Computed values

Zr3Au2Zn4 (0 0 1) [C2/m], 7.0-Å-thick slab | r²SCAN | average DOS within approximately ±0.2 eV of the Fermi level: 0.629 states/eV per atom
RhPdZnAl (1 1 0) [P4mm], 4.3-Å-thick slab | r²SCAN | average DOS within approximately ±0.2 eV of the Fermi level: 0.371 states/eV per atom
Ca2LaZn2Ga2 [R-3m] | r²SCAN | average DOS within approximately ±0.2 eV of the Fermi level: 0.442 states/eV per atom
Y6RuSb2 (10-10) [P-62m], 7.0-Å-thick slab | WC | average DOS within approximately ±0.2 eV of the Fermi level: 1.187 states/eV per atom
Y4Ru3Ni, film, in (100) orientation,, ~7 Å slab cut parallel to the {110} planes of the cubic parent structure | GGA-PBEsol | average DOS within approximately ±0.2 eV of the Fermi level: 1.053 states/eV per atom
CoPt, (001) film, about 7 Å thick, with Rh for the outermost Pt | LDA (remark: doubtful) | average DOS within approximately ±0.2 eV of the Fermi level: 1.847 states/eV per atom
Sr5AgZn4 (1 1 0) [P4/mmm], 8.1-Å-thick slab | GGA-PBEsol | average DOS within approximately ±0.2 eV of the Fermi level: 0.891 states/eV per atom
YHf2N3, film, in (11-20) orientation,, ca. 10 Å thick, in the ordered crystal's own setting, outermost Y sites occupied by Er | GGA-PBEsol | average DOS within approximately ±0.2 eV of the Fermi level: 0.737 states/eV per atom | maximum atom-resolved spin moment: 2.439 μ_B
BaRh2In [R-3m], (10-10) surface, 8.0 Å film | optB88-vdW | average DOS within approximately ±0.2 eV of the Fermi level: 0.802 states/eV per atom
Mg3RhAg2 [P4/mmm] | rVV10 | average DOS within approximately ±0.2 eV of the Fermi level: 0.297 states/eV per atom
Ir3Ni (11-20) [P-6m2], 8.1-Å-thick slab | BLYP | average DOS within approximately ±0.2 eV of the Fermi level: 1.367 states/eV per atom
In2Te (1 0 0) [Cmcm], 8.7-Å-thick slab | LDA | average DOS within approximately ±0.2 eV of the Fermi level: 0.387 states/eV per atom
NbRh (1 1 0) [Pmma], 6.5-Å-thick slab | HSE | average DOS within approximately ±0.2 eV of the Fermi level: 0.663 states/eV per atom
MgSc3Pd2 (1 1 0) [P4/mmm], 7.1-Å-thick slab | r²SCAN (remark: doubtful) | average DOS within approximately ±0.2 eV of the Fermi level: 0.913 states/eV per atom
Ti2WRh (1 1 0) [P4/mmm], 6.6-Å-thick slab | r²SCAN | average DOS within approximately ±0.2 eV of the Fermi level: 1.183 states/eV per atom
ZrFe6Ge6 (10-11) [P6/mmm], 11.3-Å-thick slab | GGA-PBEsol (remark: not the ground state) | average DOS within approximately ±0.2 eV of the Fermi level: 0.901 states/eV per atom | DOS spin polarization near EF: -29.85 % | maximum atom-resolved spin moment: 2.021 μ_B